Computed values

| Compound | Symmetry | System | Method | Remark | Result |
|---|---|---|---|---|---|
| K₂GeBr₄ | C2/m | - | DFT-PBEsol | - | harmonic mean of the directional hole effective masses 1.022 m₀; GH 9.55 GPa; VRH Young's modulus 24.18 GPa; νH 0.265; longitudinal sound speed in the polycrystalline material 2.882 km s⁻¹ |
| ordered Hf₁.₅Ti₀.₅Sn | Fmm2 | on the lattice of Hf3TiGe2 | rev-vdW-DF2 | doubtful | electronic density of states near the Fermi level (within about 0.2 eV) 0.313 states/eV per atom |
| ZrRuAl₂ | F4̄3m | - | PET-OMAD-S (machine-learned potential) | without LO-TO splitting | highest phonon wavenumber at q = 0 (without LO–TO splitting) 320 1/cm |
| CaZn₃SeTe₃ | R3m | - | DFT (LDA) | without LO-TO splitting | highest phonon wavenumber at q = 0 (without LO–TO splitting) 241 1/cm |
| MoPtAl₂ | P4/mmm | - | optB88-vdW | - | electronic density of states near the Fermi level (within about 0.2 eV) 0.724 states/eV per atom; ⟨vF⟩ 3.106 10⁵ m/s |
| Sc₂SnP | Cmcm | - | DFT-HSE06 | - | theoretical E_gap 0.00 eV |
| Ag₂HgGeSSe₃ | Cm | +1% biaxial strain in the (001) plane | DFT-HSE06 | - | theoretical min. direct gap 0.722 eV |
| Cs₂MoF₅ | P4/mmm | - | r2SCANh | not the ground state | largest atomic spin magnetic moment 2.575 μ_B |
| PtAg₃ | Pm3̄m | +1% uniaxial strain along [001] | MACE-MPA-0 (machine-learned potential) | without LO-TO splitting | highest phonon wavenumber at q = 0 (without LO–TO splitting) 161 1/cm |
| Ru₂N | P6₃/mmc | - | HSEsol | - | cell volume per atom 10.5 Å³ per atom |
| KFePb₂O₆ | R3 | - | r2SCAN+rVV10 | not the ground state | formation enthalpy -1.27 eV atom⁻¹ |
| CdIn2SiAs4 | I-42m | - | DFT-HSE06 | - | a 6.014 Å; c-axis lattice parameter 11.59 Å; D_calc 5.307 g/cc; mean nearest-neighbour distance 2.473 Å; average nearest-neighbor distance around As (CN = 4) 2.578 Å |